Calculated properties

r2SCAN meta-GGA gives Pb3SnSe4 in #123 an average volume per atom of 29.0 Å³/atom.